1. Al3InN4 (P-43m), Cd substituting for In, 1 in 4: LDA (remark: doubtful: it includes the strain energy of another functional's geometry) substitutional energy 2.54 eV
2. ordered Cd0.5Zn0.25Hg0.25S0.25Se0.75 (Pm), substitutional As on the Se site (As_{Se}) (next to 1 Cd, 2 Hg and 1 Zn), site fraction 1/12: WC substitutional energy 1.53 eV
3. MgNb2O6 (P-421m), substitutional Ir on the Nb site (Ir_{Nb}) (site 1 of 2), site fraction 1/8: revPBE (remark: doubtful: it includes the strain energy of another functional's geometry) substitutional energy 7.62 eV
4. ordered TiSnS3.5Se0.5 (P3m1), substitutional Al on the Sn site (Al_{Sn}) (site 2 of 2), site fraction 1/6: PBE+D3(BJ) substitutional energy -0.87 eV
5. B3 BeSe, substitutional Cl on the Se site (Cl_{Se}), site fraction 1/27: SevenNet-l3i5 (machine-learned potential) substitutional energy -0.61 eV
6. Ti5Pd3Si8 (Pm), substitutional Ni on the Pd site (Ni_{Pd}) (site 1 of 3), site fraction 1/6: PBEsol substitutional energy 0.24 eV
7. ordered Ge0.125Si0.875 (P21/m), substitutional Ga on the Si site (Ga_{Si}) (site 4 of 7), site fraction 1/28: MACE-MPA-0 (machine-learned potential) substitutional energy 0.33 eV
8. P, Si at a substitutional site (Si_{P}) in a sheet, site fraction 1/32: PBEsol substitutional energy 1.10 eV
9. Li4MgHg2Ge (R3m), substitutional Pb on the Hg site (Pb_{Hg}) (8-fold site), site fraction 1/8: SevenNet-l3i5 (machine-learned potential) substitutional energy 0.34 eV
10. ordered CdSe0.625Te0.375 (Cm), substitutional Br on the Se site (Br_{Se}) (site 1 of 5), site fraction 1/10: MACE-MPA-0+D3(BJ) (machine-learned potential) substitutional energy -0.02 eV
11. lautite (CuAsS), substitutional P on the S site (P_{S}), site fraction 1/8: LDA (remark: doubtful: it includes the strain energy of another functional's geometry) substitutional energy 0.81 eV
12. alpha-MoB2 (P6/mmm), S substituting for B, 1 in 16: optB88-vdW (remark: doubtful: it includes the strain energy of another functional's geometry) substitutional energy 2.76 eV
13. rhombohedral Sb, As at a substitutional site (As_{Sb}), site fraction 1/32: PET-MAD-S 1.6 (machine-learned potential) substitutional energy 0.11 eV
14. ordered Mg0.4Zn0.6Te (R3m), substitutional As on the Te site (As_{Te}) (site 4 of 5), site fraction 1/20: r2SCAN (remark: doubtful: it includes the strain energy of another functional's geometry) substitutional energy 1.94 eV
15. CdTe, substitutional Cl on the Te site (Cl_{Te}), site fraction 1/16: rev-vdW-DF2 (remark: doubtful: it includes the strain energy of another functional's geometry) substitutional energy 0.03 eV
16. Ru3IrNi2Al6 (P4mm), substitutional Cu on the Ni site (Cu_{Ni}) (site 2 of 2), site fraction 1/4: PBEsol substitutional energy 0.76 eV
17. ordered Si0.5Ge2.5N4 (Pm), substitutional S on the N site (S_{N}) (site 1 of 8), site fraction 1/16: MACE-MPA-0+D3(BJ) (machine-learned potential) substitutional energy 1.73 eV
18. ordered Hf0.5Zr0.5N (R-3m), substitutional Mo on the Zr site (Mo_{Zr}), site fraction 1/7: PBEsol substitutional energy 3.09 eV
19. Al2Cu (P-3m1), Fe substituting for Cu, 1 in 9: r2SCAN substitutional energy 0.22 eV
20. ordered Sn0.5Ge0.5S2 (I41/a), substitutional Al on the Ge site (Al_{Ge}), site fraction 1/10: MACE-MPA-0+D3(BJ) (machine-learned potential) substitutional energy -1.39 eV
21. Li2ZnSi3 (Cm), substitutional As on the Si site (As_{Si}) (next to 6 Li, 1 Si and 3 Zn), site fraction 1/12: optB88-vdW (remark: doubtful: it includes the strain energy of another functional's geometry) substitutional energy -0.48 eV
22. Mg2Zn4S3Te3 (Cm), In substituting for Zn (next to 1 S and 3 Te), 1 in 12: PET-MAD-S 1.6 (machine-learned potential) substitutional energy 0.93 eV
23. Bi2InSbTe6, substitutional Ti on the Bi site (Ti_{Bi}) (site 2 of 2) in a sheet, site fraction 1/4: MACE-MPA-0 (machine-learned potential) substitutional energy -0.84 eV
24. Ag3ClBr2 (P-3m1), substitutional Mg on the Ag site (Mg_{Ag}) (next to 3 Br and 3 Cl), site fraction 1/12: revPBE+D3(BJ) (remark: doubtful: it includes the strain energy of another functional's geometry) substitutional energy -1.54 eV